Compound  Space group  Theory  Result
F₆RbTl₃  #14  r2SCAN  2p orbital population per F atom (occupied states) 5.6; occupied F 2p band center relative to the valence band maximum -2.34 eV
Ag₆ScZr₂  #166  r2SCAN  3d orbital population per Sc atom (occupied states) 1.9; centre of gravity of the occupied Sc 3d states with respect to the Fermi energy -1.58 eV; 4d orbital population per Zr atom (occupied states) 3.2; centre of gravity of the occupied Zr 4d states with respect to the Fermi energy -1.65 eV; 4d orbital population per Ag atom (occupied states) 9.8; centre of gravity of the occupied Ag 4d states with respect to the Fermi energy -5.04 eV
Al₂Pd₄YZn  #166  r2SCAN  3p orbital population per Al atom (occupied states) 2.3; centre of gravity of the occupied Al 3p states with respect to the Fermi energy -3.26 eV
Ba₂LaO₆Rh  #225  r2SCAN  4d orbital population per Rh atom (occupied states) 6.6; centre of gravity of the occupied Rh 4d states with respect to the Fermi energy -4.35 eV; 2p orbital population per O atom (occupied states) 4.9; centre of gravity of the occupied O 2p states with respect to the Fermi energy -2.66 eV
ClMoO₄Tm  #12  r2SCAN  5d orbital population per Tm atom (occupied states) 1.2; occupied Tm 5d band center relative to the valence band maximum -3.31 eV; 4d orbital population per Mo atom (occupied states) 3.4; occupied Mo 4d band center relative to the valence band maximum -4.72 eV; 2p orbital population per O atom (occupied states) 4.7; occupied O 2p band center relative to the valence band maximum -3.03 eV
Co₂Gd₂I  #187  r2SCAN  5d orbital population per Gd atom (occupied states) 2.3; centre of gravity of the occupied Gd 5d states with respect to the Fermi energy -2.51 eV; 4f orbital population per Gd atom (occupied states) 7.0; centre of gravity of the occupied Gd 4f states with respect to the Fermi energy -5.85 eV; 3d orbital population per Co atom (occupied states) 7.7; centre of gravity of the occupied Co 3d states with respect to the Fermi energy -2.70 eV
Au₂PuSi₂  #139  r2SCAN  6d orbital population per Pu atom (occupied states) 2.5; centre of gravity of the occupied Pu 6d states with respect to the Fermi energy -3.70 eV; 5f orbital population per Pu atom (occupied states) 5.5; centre of gravity of the occupied Pu 5f states with respect to the Fermi energy -0.87 eV; 5d orbital population per Au atom (occupied states) 9.5; centre of gravity of the occupied Au 5d states with respect to the Fermi energy -5.65 eV
Sc5GaSi2  I4/mcm  r2SCAN  3d orbital population per Sc atom (occupied states) 1.8; centre of gravity of the occupied Sc 3d states with respect to the Fermi energy -1.62 eV; 4s orbital population per Ga atom (occupied states) 1.3; centre of gravity of the occupied Ga 4s states with respect to the Fermi energy -6.43 eV; 4p orbital population per Ga atom (occupied states) 3.0; centre of gravity of the occupied Ga 4p states with respect to the Fermi energy -1.74 eV
C₂GaNb₄Sn  #187  r2SCAN  5s orbital population per Sn atom (occupied states) 1.3; centre of gravity of the occupied Sn 5s states with respect to the Fermi energy -8.12 eV; 5p orbital population per Sn atom (occupied states) 2.7; centre of gravity of the occupied Sn 5p states with respect to the Fermi energy -3.89 eV; 2p orbital population per C atom (occupied states) 3.1; centre of gravity of the occupied C 2p states with respect to the Fermi energy -4.73 eV
Sr2CaPd  Pnma  r2SCAN  4d orbital population per Pd atom (occupied states) 9.7; centre of gravity of the occupied Pd 4d states with respect to the Fermi energy -2.82 eV
Ti5ZnSb3  P63/mcm  r2SCAN  3d orbital population per Ti atom (occupied states) 3.2; centre of gravity of the occupied Ti 3d states with respect to the Fermi energy -1.69 eV; 3d orbital population per Zn atom (occupied states) 9.9; centre of gravity of the occupied Zn 3d states with respect to the Fermi energy -7.61 eV; 5s orbital population per Sb atom (occupied states) 1.5; centre of gravity of the occupied Sb 5s states with respect to the Fermi energy -10.58 eV
ordered Rb₁.₅K₀.₅Po  #115  r²SCAN+rVV10  4p orbital population per Rb atom (occupied states) 6.0; occupied Rb 4p band center relative to the valence band maximum -11.02 eV; 3p orbital population per K atom (occupied states) 6.0; occupied K 3p band center relative to the valence band maximum -13.91 eV; 6p orbital population per Po atom (occupied states) 5.3; occupied Po 6p band center relative to the valence band maximum -0.27 eV
Na₃NdPm₂S₆  #12  r2SCAN  5d orbital population per Nd atom (occupied states) 1.8; 5d orbital population per Pm atom (occupied states) 1.8; 3p orbital population per S atom (occupied states) 4.9; occupied S 3p band center relative to the valence band maximum -1.33 eV
Ag₄BaMg₈  #139  r2SCAN  5p orbital population per Ba atom (occupied states) 6.0; centre of gravity of the occupied Ba 5p states with respect to the Fermi energy -13.66 eV; 4d orbital population per Ag atom (occupied states) 9.9; centre of gravity of the occupied Ag 4d states with respect to the Fermi energy -5.12 eV
ordered Ba₀.₆Sr₀.₂Ca₀.₂  #63  r2SCAN  5p orbital population per Ba atom (occupied states) 6.0; centre of gravity of the occupied Ba 5p states with respect to the Fermi energy -14.60 eV
Ga₅MnTi  #123  r2SCAN  4p orbital population per Ga atom (occupied states) 2.2; centre of gravity of the occupied Ga 4p states with respect to the Fermi energy -4.27 eV
Ir3InAl2  P4/mmm  r2SCAN  3p orbital population per Al atom (occupied states) 2.1; centre of gravity of the occupied Al 3p states with respect to the Fermi energy -5.05 eV
Mn(NH2SO3)2·4H2O  P21/c  r²SCAN+U+rVV10  2p orbital population per N atom (occupied states) 4.2; occupied N 2p band center relative to the valence band maximum -5.57 eV; 1s orbital population per H atom (occupied states) 0.4; occupied H 1s band center relative to the valence band maximum -8.10 eV; 3d orbital population per Mn atom (occupied states) 5.2; occupied Mn 3d band center relative to the valence band maximum -1.95 eV
Ga₂ScZn  #123  r2SCAN  4p orbital population per Ga atom (occupied states) 2.5; centre of gravity of the occupied Ga 4p states with respect to the Fermi energy -3.36 eV
ScZrIn2  Pmmm  r2SCAN  3d orbital population per Sc atom (occupied states) 1.9; centre of gravity of the occupied Sc 3d states with respect to the Fermi energy -1.49 eV; 4d orbital population per Zr atom (occupied states) 3.1; centre of gravity of the occupied Zr 4d states with respect to the Fermi energy -1.59 eV; 5s orbital population per In atom (occupied states) 1.1; centre of gravity of the occupied In 5s states with respect to the Fermi energy -6.06 eV
Ag₂F₇Hf  #15  r2SCAN  4d orbital population per Ag atom (occupied states) 9.6; occupied Ag 4d band center relative to the valence band maximum -1.56 eV; 5d orbital population per Hf atom (occupied states) 1.4; occupied Hf 5d band center relative to the valence band maximum -4.78 eV; 2p orbital population per F atom (occupied states) 5.6; occupied F 2p band center relative to the valence band maximum -3.60 eV
Mg₁₅Sr₂Zn₂  #166  r2SCAN  3d orbital population per Zn atom (occupied states) 10; centre of gravity of the occupied Zn 3d states with respect to the Fermi energy -7.11 eV
La₄ScY  #65  r2SCAN  5d orbital population per La atom (occupied states) 2.4; centre of gravity of the occupied La 5d states with respect to the Fermi energy -0.95 eV; 4f orbital population per La atom (occupied states) 0.1; centre of gravity of the occupied La 4f states with respect to the Fermi energy -0.61 eV; 4d orbital population per Y atom (occupied states) 1.9; centre of gravity of the occupied Y 4d states with respect to the Fermi energy -0.88 eV
In₂Ti₅W  #139  r2SCAN  5p orbital population per In atom (occupied states) 2.6; centre of gravity of the occupied In 5p states with respect to the Fermi energy -2.67 eV